Computed values

- substitutional Mo on the Sc site at the Σ5 (310)[001] symmetric tilt grain boundary in L1₂-ordered Al3Sc, solute swapped for a Sc atom 1.9 Å from the plane of the boundary, one per 1.06 nm² of boundary area: r2SCAN (remark: not checked against measurements) segregation energy from a substitutional site in bulk Al3Sc (negative if bound) -0.55 eV